Calculated properties

Hg2WMoF6 (Fm-3m) by DFT (PBE) => largest atomic moment 1.69 μB, magnetisation 0.00 T, lead of parallel spins over the best other order -210 meV per magnetic atom
BeAl2TiO6 (P-1) by DFT (r2SCAN) => bulk modulus 216 GPa
KOsO3 (Pm-3m) by r2SCAN+rVV10 => spin polarisation of a current along its best direction 0.0 %, largest altermagnetic splitting 0.00 eV, mean altermagnetic splitting 0.000 eV
Y4Pd3 (I-43d) by DFT (PBEsol) => density 6.90 g/cm³, states at Fermi level 0.53 per eV per atom
SrZnAl2Ge (I4mm) by DFT (r2SCAN) => density 4.52 g/cm³, energy above competing phases 21 meV/atom, cohesive energy 3.25 eV/atom, states at Fermi level 0.26 per eV per atom
MnCrTe2 (Pmma) by DFT (PBE) => volume 23.1 Å³ per atom
SrCa2TeO6 (P-1) by DFT (r2SCAN) => magnetic moment 0.00 μB per atom
Na3Fe2O5 (P21) by r2SCAN+U => density 3.09 g/cm³